DFT results

1. Ru7CuAl6 in P4/mmm, Ge substituting for Al (site 2 of 3), 16.7% Ge: r2SCAN cell parameter a 2.979 Å, length of lattice vector c 20.83 Å, ⟨d⟩ from the doped site to its 8 NNs 2.556 Å, relative change in volume per atom 0.213 %
2. Rh$_{3}$Co$_{7}$ in P$\bar{6}$m2, Ni$_\text{Rh}$ center (site 1 of 2), 16.7% Ni-doped: PBEsol cell parameter a 2.556 Å, length of lattice vector c 20.20 Å, ⟨d⟩ from the doped site to its 12 NNs 2.503 Å, relative change in volume per atom -1.597 %
3. TaSe$_{2}$, Te$_\text{Se}$ center in a sheet, 1 of 24 replaced: r2SCAN (remark: doubtful: the cells may differ in a second way, such as a distortion that only some of them made, so their differences needn't come from the stated change) cell parameter a 3.483 Å, out-of-plane distance between the outermost atoms 3.573 Å, relative variation of the area per atom 0.883 %
4. Na$_{2}$AgPbCl$_{6}$ in R3, Mg$_\text{Na}$ center (site 1 of 2), 1 of 8 replaced: r2SCAN cell parameter a 6.891 Å, length of lattice vector c 18.93 Å, ⟨d⟩ from the doped site to its 6 NNs 2.545 Å, relative change in volume per atom -0.677 %
5. GdCu$_{5}$ in F$\bar{4}$3m, Mn$_\text{Cu}$ center (6-fold site), 1 of 20 replaced: PBEsol cell parameter a 6.972 Å, ⟨d⟩ from the doped site to its 6 NNs 2.463 Å, relative change in volume per atom 0.613 %
6. fluorite CaF$_{2}$, K$_\text{Ca}$ center, 6.25% K-doped: r2SCAN cell parameter a 5.475 Å, ⟨d⟩ from the doped site to its 8 NNs 2.562 Å, relative change in volume per atom 1.965 %
7. ferroelectric LiNbO3 in R3c, Si substituting for Li, 12.5% Si: r2SCAN cell parameter a 5.116 Å, length of lattice vector c 13.92 Å, ⟨d⟩ from the doped site to its 6 NNs 1.813 Å, relative change in volume per atom -0.594 %
8. Ba$_{2}$LaNbO$_{6}$ in R$\bar{3}$, Mo$_\text{Nb}$ center, 1 of 4 replaced: r2SCAN cell parameter a 6.153 Å, length of lattice vector c 14.74 Å, ⟨d⟩ from the doped site to its 6 NNs 1.984 Å, relative change in volume per atom -0.384 %
9. ScPt$_{9}$Sn$_{2}$ in P4/mmm, Ge$_\text{Sn}$ center, 1 of 4 replaced: r2SCAN cell parameter a 3.994 Å, length of lattice vector c 12.03 Å, ⟨d⟩ from the doped site to its 12 NNs 2.817 Å, relative change in volume per atom -0.726 %
10. CsVSe$_{2}$ in C2/c: r2SCAN cell parameter a 7.797 Å, unit-cell edge length b 12.90 Å, length of lattice vector c 6.040 Å, density 4.055 g/cc, average nearest-neighbor distance ⟨d$_{NN}$⟩ 2.748 Å, angle β between the conventional lattice vectors a and c 112.8 degrees
11. Nb4Al3 in Cmmm, Zn substituting for Al, 1 in 12: r2SCAN cell parameter a 5.182 Å, unit-cell edge length b 8.952 Å, length of lattice vector c 5.037 Å, ⟨d⟩ from the doped site to its 12 NNs 2.806 Å, relative change in volume per atom -0.350 %
12. BaMgS$_{2}$, (001) slab, ~9 Å thick, indexed on the ordered crystal's axes: PBEsol cell parameter a 4.173 Å, unit-cell edge length b 5.016 Å, average nearest-neighbor distance ⟨d$_{NN}$⟩ 2.654 Å, out-of-plane distance between the outermost atoms 6.632 Å
13. tetragonal VIr, Ga$_\text{Ir}$ center, 6.25% Ga-doped: r2SCAN cell parameter a 2.728 Å, length of lattice vector c 3.670 Å, ⟨d⟩ from the doped site to its 12 NNs 2.728 Å, relative change in volume per atom 0.072 %
14. Heusler FeCo$_{2}$Ga, Cr$_\text{Fe}$ center, 25% Cr-doped: PBEsol cell parameter a 5.638 Å, ⟨d⟩ from the doped site to its 8 NNs 2.449 Å, relative change in volume per atom 0.076 %
15. Mg2SnSiAs4 in I-4: HSE06 cell parameter a 5.998 Å, length of lattice vector c 11.34 Å, density 4.030 g/cc, average nearest-neighbor distance ⟨d$_{NN}$⟩ 2.458 Å, separation of the closest pair of atoms 2.360 Å
16. SrMnZrN$_{3}$, (110) slab, ~9 Å thick, indexed on the ordered crystal's axes: PBEsol cell parameter a 7.498 Å, unit-cell edge length b 7.899 Å, average nearest-neighbor distance ⟨d$_{NN}$⟩ 2.003 Å, out-of-plane distance between the outermost atoms 8.702 Å
17. ordered HfS$_{1.5}$Se$_{0.5}$, Te$_\text{Se}$ center in a sheet, 1 of 6 replaced: r2SCAN cell parameter a 7.351 Å, out-of-plane distance between the outermost atoms 3.559 Å, ⟨d⟩ from the doped site to its 3 NNs 2.886 Å, relative variation of the area per atom 0.423 %
18. ordered In$_{1.5}$Ga$_{0.5}$O$_{3}$ in R$\bar{3}$, Mg$_\text{Ga}$ center (site 1 of 2), 1 of 4 replaced: PBEsol cell parameter a 8.958 Å, length of lattice vector c 10.63 Å, ⟨d⟩ from the doped site to its 6 NNs 2.052 Å, relative change in volume per atom 0.542 %
19. InGa$_{2}$P$_{3}$ in P3m1: r2SCAN cell parameter a 3.956 Å, length of lattice vector c 19.48 Å
20. Ca$_{4}$Hf$_{4}$O$_{11}$ in Pm, La$_\text{Hf}$ center (6-fold site), 1 of 8 replaced: HSE06 cell parameter a 5.598 Å, unit-cell edge length b 8.203 Å, length of lattice vector c 5.773 Å, ⟨d⟩ from the doped site to its 6 NNs 2.363 Å, relative change in volume per atom 3.888 %
21. zinc-blende InP in F-43m, Ir substituting for In, 1 in 16: r2SCAN cell parameter a 5.869 Å, ⟨d⟩ from the doped site to its 4 NNs 2.289 Å, relative change in volume per atom -1.797 %
22. Nb$_{2}$MoVS$_{8}$ in Imm2, P$_\text{S}$ center (site 1 of 4), 1 of 16 replaced: r2SCAN+D3(BJ) cell parameter a 3.272 Å, unit-cell edge length b 23.91 Å, length of lattice vector c 5.671 Å, ⟨d⟩ from the doped site to its 3 NNs 2.369 Å, relative change in volume per atom -0.444 %
23. Mg$_{2}$MnSe$_{3}$ in Cm: r2SCAN (remark: not the ground state) cell parameter a 7.253 Å, unit-cell edge length b 12.55 Å, length of lattice vector c 4.195 Å
24. V$_{4}$C$_{2}$Si in Cmcm: r2SCAN cell parameter a 3.037 Å, unit-cell edge length b 9.735 Å, length of lattice vector c 10.28 Å